Within r²SCAN+rVV10, NO adsorbed on amorphous SiO2 with 4.1 OH per nm² (coverage 0.69 per nm², intact) (remark: one small patch, and a learned potential made the glass; the surface is metastable, as it has a lower form) is found to have a net Bader charge of the adsorbate of 0.02 e, a VL shift upon adsorption of 0.02 eV and an unsigned net spin moment of the adsorbate by Hirshfeld population analysis of 0.96 Bohr magnetons.

Within r²SCAN+rVV10, TiCp2Cl2 adsorbed on hydroxylated α-Al2O3(0001), with 15.3 bridging OH per nm² (undissociated, 0.73 molecules/nm²) is found to have a net Bader charge of the adsorbate of -0.01 e and a VL shift upon adsorption of 0.63 eV.

Within r²SCAN+rVV10, atomic S adsorbed on β-Si$_3$N$_4$(0001) carrying NH$_2$ (6.0 per nm²) and NH (6.0 per nm²) (coverage of 0.67 nm⁻²) (remark: at best metastable, as a reacted form is lower in r2SCAN+rVV10) is found to have a net Bader charge of the adsorbate of -0.31 e, a VL shift upon adsorption of 0.89 eV and an unsigned net spin moment of the adsorbate by Hirshfeld population analysis of 0.00 Bohr magnetons.

Within r²SCAN+rVV10, SiH(NMe2)3 adsorbed on Ir(111), with a quarter layer of O in fcc hollows (2×2) (undissociated, 0.98 molecules/nm²) (remark: at best metastable, as a reacted form is lower in r2SCAN+rVV10) is found to have a net Bader charge of the adsorbate of 0.41 e and a Δφ upon adsorption of -1.71 eV.

RuCp2 adsorbed on amorphous HfO2 with 6.7 F per nm² (undissociated, 0.84 molecules/nm²) was studied in r²SCAN+rVV10 (remark: one small patch, and a learned potential made the glass; the surface is metastable, as it has a lower form), where its net Bader charge of the adsorbate equals 0.08 e and its VL shift upon adsorption equals -0.96 eV.

Within rev-vdW-DF2, surface-bound NbBr on silicon-terminated NbSi$_2$(10$\bar{1}$2) is found to have a net Bader charge of the adsorbate of 0.49 e, an adsorption-induced work function change at a coverage of one adsorbate per 1.53 nm² of 0.16 eV and a wavenumber of the stiffest harmonic adsorbate mode of 296 cm-1.

Within r²SCAN+rVV10, BH$_3$ adsorbate on the clean (110) surface of molybdenum (undissociated, 0.89 molecules/nm²) is found to have a net Bader charge of the adsorbate of -0.77 e and a Δφ upon adsorption of -0.07 eV.

Within rev-vdW-DF2, cyclo-C(CCH$_3$)CHCH(O)CHCH adsorbed on Ru(10$\bar{1}$1) is found to have a net Bader charge of the adsorbate of -1.14 e, an adsorption-induced work function change at a coverage of one adsorbate per 0.93 nm² of -0.95 eV and a wavenumber of the stiffest harmonic adsorbate mode of 3066 cm-1.

SiH$_3$Br(ads) on TiSi$_2$(111) (C54 phase, Si termination) with a precoverage of 17.6 Si/nm² (simulation cell of 1.36 nm² in the surface plane) was studied in rev-vdW-DF2 (remark: the surface itself rearranges; the layer rearranges into a lower form than its reference; the layer has a lower arrangement that the search missed; the search may have missed a lower arrangement of the layer), where its net Bader charge of the adsorbate equals -0.03 e, its work function shift upon adsorption equals -0.08 eV and its wavenumber of the stiffest harmonic adsorbate mode equals 2191 cm-1.

cyclo[C(CHC)CHCHCHCH] adsorbed on Rh(111) precovered with 3.0 I per nm² (1.01 nm² cell) was studied in rev-vdW-DF2, where its net Bader charge of the adsorbate equals -0.48 e, its work function shift upon adsorption equals -0.35 eV and its wavenumber of the stiffest harmonic adsorbate mode equals 3113 cm-1.

Within r²SCAN+rVV10, SiCl4 adsorbed on bare Cu(100) (coverage 0.99 per nm², intact) (remark: at best metastable, as a reacted form is lower in r2SCAN+rVV10) is found to have a net Bader charge of the adsorbate of -0.05 e and a Δφ upon adsorption of -0.47 eV.

Within r²SCAN+rVV10, ZrCl4 adsorbed on bare Si(100), with buckled dimers (p(2×2)) (coverage 0.85 per nm², intact) (remark: partly dissociated, with a bond stretched by over 18%; at best metastable, as a reacted form is lower in r2SCAN+rVV10) is found to have a net Bader charge of the adsorbate of -0.65 e and a VL shift upon adsorption of 0.50 eV.

CH$_2$NH$_2$ adsorbed on the Al/Sc-terminated Al$_3$Sc(111) surface was studied in rev-vdW-DF2, where its net Bader charge of the adsorbate equals -0.65 e, its adsorption-induced work function change at a coverage of one adsorbate per 1.16 nm² equals -0.65 eV and its wavenumber of the stiffest harmonic adsorbate mode equals 3472 cm-1.

Within r²SCAN+rVV10, EtSH adsorbed on bare TiN(111), ending in Ti (undissociated, 1.08 molecules/nm²) (remark: the slab's magnetism is unchecked; the slab's magnetism is probably much exaggerated; at best metastable, as a reacted form is lower in r2SCAN+rVV10) is found to have a net Bader charge of the adsorbate of -0.55 e, a Δφ upon adsorption of -0.90 eV and an unsigned net spin moment of the adsorbate by Hirshfeld population analysis of 0.03 Bohr magnetons.

Al(C$_2$H$_5$)I* on γ-TiAl(110) with Al termination was studied in rev-vdW-DF2 (remark: some starts fell apart, so it may be short-lived), where its net Bader charge of the adsorbate equals -0.57 e, its adsorption-induced work function change at a coverage of one adsorbate per 1.37 nm² equals 0.19 eV and its wavenumber of the stiffest harmonic adsorbate mode equals 2982 cm-1.

C_ad on Co(0001) was studied in rev-vdW-DF2, where its net Bader charge of the adsorbate equals -0.63 e, its adsorption-induced work function change at a coverage of one adsorbate per 0.85 nm² equals 0.11 eV and its wavenumber of the stiffest harmonic adsorbate mode equals 573 cm-1.

Within rev-vdW-DF2, Al(CH3CH(CH2)CH3)3 adsorbed on Al-terminated θ-CuAl2(001) precovered with 2.7 CH3CH(CH2)CH3 per nm² (simulation cell of 1.83 nm² in the surface plane) (remark: the layer rearranges into a higher form than its reference, and a lower one may exist; it may split as it lands; the search may have missed a lower arrangement of the layer) is found to have a net Bader charge of the adsorbate of -0.22 e, a work function shift upon adsorption of -0.10 eV and a wavenumber of the stiffest harmonic adsorbate mode of 3022 cm-1.

adsorbed H$_2$ on NiSi(111) (mixed Ni/Si termination, H precoverage 5.2 nm⁻²) (simulation cell of 1.16 nm² in the surface plane) was studied in rev-vdW-DF2 (remark: the search may have missed a lower arrangement of the layer), where its net Bader charge of the adsorbate equals 0.00 e, its work function shift upon adsorption equals -0.21 eV and its wavenumber of the stiffest harmonic adsorbate mode equals 3104 cm-1.

SiF4 adsorbed on θ-TaN(0001), with a full layer of NH in the places of the next N (coverage 1.12 per nm², intact) was studied in r²SCAN+rVV10 (remark: an idealized termination), where its net Bader charge of the adsorbate equals -0.03 e and its Δφ upon adsorption equals 0.05 eV.

aniline adsorbed on chlorinated rutile TiO2(110), with 2.6 terminal Cl and 2.6 bridging Cl per nm² (undissociated, 0.87 molecules/nm²) was studied in r²SCAN+rVV10, where its net Bader charge of the adsorbate equals 0.14 e and its VL shift upon adsorption equals -0.57 eV.

SiHN(CH3)2 adsorbed on Si-terminated tetragonal MoSi2(112) was studied in rev-vdW-DF2 (remark: the surface itself rearranges), where its net Bader charge of the adsorbate equals -0.43 e, its adsorption-induced work function change at a coverage of one adsorbate per 1.24 nm² equals -0.72 eV and its wavenumber of the stiffest harmonic adsorbate mode equals 3015 cm-1.

Within r²SCAN+rVV10, adsorbed OH on clean InP(110) (undissociated, 0.68 molecules/nm²) is found to have a net Bader charge of the adsorbate of -0.69 e, a VL shift upon adsorption of -0.02 eV and an unsigned net spin moment of the adsorbate by Hirshfeld population analysis of 0.00 Bohr magnetons.